tetragonal magnesium nickel nitride (MgNiN) (P42/mmc), Sn_{Mg} defect, site fraction 1/8 / GGA-PBEsol / density of states within about 0.4 eV of the Fermi level: 0.577 states/eV per atom
rhombohedral Ca-Ag-Ga compound CaAg2Ga(10-10) surface (R-3m), 6.5 Å thick / PET-OMat-S (machine-learned potential) / surface energy: 0.7 J/m2
triclinic ordered In0.875Al0.125Sb (P1), Mg_{In} defect (site 7 of 7), site fraction 1/14 / GGA-PBEsol (remark: doubtful) / substitution energy: -0.1 eV
tetragonal Ta-Ru compound Ta4Ru(100) surface (I4/m), 10.8 Å thick / HSE / calculated band gap: 0.0 eV
tetragonal Sr-Mg-In compound Sr2Mg5In3 (P-4m2), neutral In_{Sr} defect, 30-atom supercell, elemental reference states / GGA-PBEsol / defect formation energy: 1.5 eV
tetragonal Hf-Ir-Au compound Hf4IrAu(110) surface (P4/mmm), 4.6 Å thick / r²SCAN / mean distance to the nearest neighbour: 2.684 Å / distance between the film's outermost nuclei: 2.197 Å / shortest distance between two atoms: 2.618 Å
cubic Ti-Pt-Au compound Ti6PtAu (Pm-3), Cu_{Au} defect, site fraction 1/4 / MACE-MPA-0 (machine-learned potential) / substitution energy: 1.4 eV
cubic perovskite rubidium calcium hydride, Y_{Ca} defect, x_Y = 7.14% / LDA (remark: doubtful) / net spin moment of the cell: 0.214 μB / largest spin moment on one atom: 0.116 μB
hexagonal Sr-Pt-Zn compound SrPtZn (P63/mmc), Mg_{Zn} defect, site fraction 1/8 / PET-MAD-S 1.6 (machine-learned potential) / substitution energy: 0.3 eV
rhombohedral magnesium lead sulfide (MgPb3S4) (R-3m), neutral V_{Pb} defect (site 2 of 2), 32-atom supercell, elemental reference states / LDA / defect formation energy: 2.2 eV
V5Mo4Rh (P4/mmm) / r²SCAN / volume: 14 Å³/atom
TaCo5Al4 (P4/mmm) / GGA-PBEsol / bulk modulus: 199 GPa
trigonal sodium mercury bismuth fluoride (NaHgBiF6) (P3), neutral V_{F} defect (next to 1 Bi, 8 F, 2 Hg and 1 Na), supercell size: 27 atoms / GGA-PBEsol / net spin moment of the cell: 1 μB / largest spin moment on one atom: 0.262 μB
hexagonal vanadium gallium oxide (VGaO3) (P63/mmc) / HSE (remark: doubtful: it includes the strain energy of another functional's geometry) / energy of formation: -2.3 eV/atom
chalcopyrite-type CuPN2, Nb_{Cu} defect, site fraction 1/10 / r2SCAN+rVV10 / calculated widest gap near the Fermi level: 0.768 eV / calculated gap between filled and empty levels: 0.172 eV
monoclinic K2 Sb1 Se4 Y1 (P2/m), I_{Se} defect (next to 1 Sb and 2 Y), site fraction 1/16 / r²SCAN / lattice constant a: 7.364 Å / lattice constant b: 4.325 Å / lattice constant c: 7.966 Å / mean distance from the doped site to its 3 nearest neighbours: 3.258 Å / change in volume per atom: 3.101 %
orthorhombic C2 Nb1 Si1(100) surface (Pmn21), 6.3 Å thick / GGA-PBEsol / surface energy: 2.1 J/m2
Ta3Mo5 (Im-3m), neutral H interstitial, 32-atom cell, Ta-rich / mBEEF (remark: doubtful: it includes the strain energy of another functional's geometry) / defect formation energy: 0.2 eV
tetragonal Mn-Co-Pt-Ni compound Mn3Co2Pt3Ni4 (P4mm), Ag_{Ni} defect (next to 4 Mn, 4 Ni and 4 Pt), x_Ag = 25% / TASK / density of states within about 0.4 eV of the Fermi level: 0.637 states/eV per atom / spin polarisation near the Fermi level: -49.96 % / net spin moment of the cell: 18.62 μB / largest spin moment on one atom: 4.223 μB
trigonal Sr-Ca-Au-Sn compound SrCaAu2Sn2 (P-3m1) / HSE / density of states within about 0.2 eV of the Fermi level: 0.238 states/eV per atom
tetragonal Ta-W-Al compound TaW6Al (P4/mmm), Si_{Al} defect, site fraction 1/4 / MACE-MPA-0 (machine-learned potential) / substitution energy: 0.1 eV
trigonal Co-In compound Co2In3(10-10) surface (P-3m1), 11.3 Å thick / r²SCAN / mean distance to the nearest neighbour: 2.573 Å / distance between the film's outermost nuclei: 10.24 Å / shortest distance between two atoms: 2.492 Å
ZrSnSe4, Ga substituting for Sn in a sheet, 25% Ga / r²SCAN / height between the outermost atoms: 3.498 Å / change in area per atom: -1.318 %
cubic Zr-Au-Al-Ga compound Zr4Au4AlGa3 (P-43m) / LDA (remark: doubtful: it includes the strain energy of another functional's geometry) / energy of mixing from ZrAuGa and ZrAuAl in the F-43m structure: -0.170 meV/atom
germanium monoselenide, Al_{Ge} defect in a sheet, x_Al = 3.7% / HSE / calculated widest gap near the Fermi level: 1.817 eV / calculated gap between filled and empty levels: 1.817 eV / net spin moment of the cell: 1 μB / largest spin moment on one atom: 0.180 μB
LiZnCl3, neutral Li vacancy in a sheet, 40-atom cell / r2SCAN+rVV10 / net spin moment of the cell: 1 μB / largest spin moment on one atom: 0.194 μB
monoclinic Cd2 Cs2 Cu2 S3 Se1 (Cm) / vdW-DF2 / volume: 31 Å³/atom
tetragonal barium chromium sulfide (BaCrS2) (P4/nmm), Al_{Cr} defect, site fraction 1/8 / r²SCAN / lattice constant a: 4.620 Å / lattice constant c: 9.133 Å / mean distance from the doped site to its 5 nearest neighbours: 2.352 Å / change in volume per atom: 0.388 %
orthorhombic La-Pd-In compound LaPdIn4(110) surface (Cmcm), 4.4 Å thick / r²SCAN / work function: 3.8 eV
triclinic Sr-Zn-Ga compound Sr3Zn3Ga(010) surface (P-1), 11.1 Å thick / rev-vdW-DF2 / work function: 2.5 eV
rhombohedral cesium rubidium gold antimonide (Cs3Rb2AuSb2) (R-3m) / HSE / elastic constant C44: 3.82 GPa / Poisson's ratio (Hill average): 0.302 / longitudinal speed of sound in a polycrystal: 2.213 km/s / transverse speed of sound in a polycrystal: 1.180 km/s / elastic Debye temperature: 111.2 K
cubic strontium copper oxide (SrCu7O12) (Im-3), Zn_{Cu} defect (4-fold site), site fraction 1/14 / r2SCAN+rVV10 (remark: doubtful: it includes the strain energy of another functional's geometry) / substitution energy: -0.8 eV